First-principles data

Calculations on an O atom (bonded to 1 In and 2 Zn; 3.63 Å from the defect) at an O vacancy holding two H (charge +2; as one H on metal and a hydroxyl; the missing O was bonded to 1 In, 1 Ga and 1 Zn; nearest metals Ga at 2.1 Å, Zn at 2.2 Å, In at 2.7 Å, Ga at 2.8 Å and Zn at 3.1 Å) in amorphous In-Ga-Zn oxide (In:Ga:Zn = 1:4:1) with LAK on r²SCAN geometries (remark: such values missed their lab check; a learned potential made the glass) yield a quadrupole coupling C_Q of ¹⁷O of 5.15 MHz.

With DFT-r2SCAN, we obtain for decohesion at a (001) layer of aluminum atoms substituting for silicon in molybdenum disilicide (I4/mmm, tetragonal) (C11b, Al areal density 2.44 atoms/nm², i.e. 1 per 4 primitive cells of the cleavage plane, no net charge, cleavage between layers separated by 1.33 Å, symmetric Si termination) a traction (at a rigid opening of 2.2 Å) of 5.66 GPa.

Calculations on an O atom (bonded to 1 Ga and 2 Zn; 3.55 Å from the defect) at an O vacancy (charge +2; the missing O was bonded to 1 Ga and 3 Zn; nearest metals Ga at 2.0 Å, Zn at 2.1 Å, Zn at 2.7 Å, Zn at 2.8 Å and Ga at 3.4 Å) in amorphous mixed oxide of indium, gallium and zinc in the atomic proportions 1:3:6 with DFT-r2SCAN (remark: such values missed their lab check; a learned potential made the glass) yield a quadrupole coupling C_Q of ¹⁷O of 4.52 MHz and a field-gradient asymmetry η of 0.59.

With RPBE, we obtain for Ru at the Ir(111)/TaN(0001) coincidence interface with N-terminated WC-type TaN (Γ = 1/1.02 atoms/nm², 16:13 interface supercell, twisted by 13.9°, TaN lattice strained 2.7% and 2.7%) (remark: the same calculation in r2SCAN missed its lab check; an idealized interface, with no sites tried inside the TaN; the fracture surfaces are metastable) a Rice-Wang change in the work of separation per solute atom (negative if embrittling) (solute on the Ir fracture surface) of -0.01 eV.

With RPBE//rev-vdW-DF2, we obtain for the reaction MoCp(CO)2(NO)* → Mo(CO)2(NO)* + (Cp)* on Mo(321) precovered with 10.8 H per nm² (in-plane cell area 1.67 nm²) (remark: an adsorbed state may be short-lived; the barrier may be far too high, as the path may not begin at the reactant's lowest pose; only an estimate, as no saddle converged) an activation barrier from the adsorbed reactant of 2.61 eV.

With DFT-HSE06, we obtain for H interstitial in the interfacial region of HfO2 on In-terminated (001) InP (4.5 Å into the InP from interface 2, the lower cation-terminated (001) face of InP against HfO2, bonded to 1 H at charge +1, bonded to 1 In at charge -1, Fermi level at the VBM of InP, against H2 molecules) (remark: one site in one model; its depth differs with its charge; not checked against measurements) a formation energy (charge -1) of 2.51 eV.

Calculations on the first transition state for Ti-O bond cleavage by F⁻ in the TiO2 cluster model TiF3-OTi(OH)3 in water (3 further explicit waters, etchant at 1 mol/L, a path on which the metal first binds the new group; at this point: Ti-F forms and H transfer) with B3LYP-D4/C-PCM yield a magnitude of the imaginary frequency of 215 cm-1 and a Ti-F distance (forming bond) of 2.493 Å.

Calculations on anatase TiO2 co-doped with 1 In on Ti and 1 Cl on O sites per 16 formula units (lowest-energy configuration located, no residual stress, space group Pm, ideal anatase a ≤ b, single domain, 0 K, constant-strain (clamped) conditions) with DFT (LDA) (remark: the same calculation in r2SCAN+rVV10 missed its lab check; the cell is polar, so this may be a frozen ferroelectric's response) yield a permittivity between fields of ±1 MV/cm (along b) of 67.5, a polarization induced by 1 MV/cm (along b) of 5.89 μC/cm² and an energy density stored at 1 MV/cm (along b) of 2.90 J/cm³.

Calculations on B on Be's site next to Li on Be's site in wurtzite BeO (P63mc) (charge 0) with DFT-r2SCAN yield a Bader charge of O (one atom 1.0 Å from the defect's centre) of -1.66 e, a Bader charge of O (mean over 2 atoms 2.0 Å from the defect's centre) of -1.69 e, a Bader charge of O (mean over 2 atoms 2.3 Å from the defect's centre) of -1.69 e, a Bader charge of Be (mean over 2 atoms 2.3 Å from the defect's centre) of 1.72 e, a Bader charge of Be (one atom 2.4 Å from the defect's centre) of 1.72 e and a Bader charge of O (one atom 2.8 Å from the defect's centre) of -1.69 e.

With PBE0-D3(BJ)/SMD//B3LYP-D4 with no outer waters, we obtain for the aqueous conversion of [Co(C2HO4)(H2O)5]²⁺ (octahedral, singlet, ligand bound by 1 carboxyl O, protonated at carboxyl O) to [Co(C2HO4)(H2O)4]²⁺ (octahedral, quintet, ligand bound by 2 carboxyl O, protonated at carboxyl O) (balanced by liquid water; ligand, in any protonation state: oxalate) (remark: not checked against measurements) a standard Gibbs energy change at 25 °C of 6.1 kJ/mol.

Calculations on the reactant complex of the gas-phase abstraction Sc(Me-amd)3 + CH3 → Sc(CH3NC(CH3)NCH2)(Me-amd)2 + CH4 (doublet; Me-amd: N,N'-dimethylacetamidinate) with PW6B95-D3(BJ)//ωB97X-D3(BJ) (remark: not checked against measurements) yield an enthalpy at 298 K relative to the separated reactants of -11.7 kJ/mol.

Calculations on P migration by the interstitial mechanism in TaSi2 (P6222) (on the way P takes a site of Si and pushes that atom out, in the fastest direction, along [001], under 1 bar each of PH3 and H2, as if the solution stayed dilute and no compound formed) with PBEsol + harmonic transition-state theory on rescaled r²SCAN geometries and vibrations (remark: not checked against measurements; one saddle of the network is mostly a move of host atoms, with an assumed prefactor) yield a log10 of the permeability in atoms/(m s) (100 °C) of -38.0, a log10 of the permeability in atoms/(m s) (400 °C) of -11.0 and a log10 of the permeability in atoms/(m s) (800 °C) of 1.6.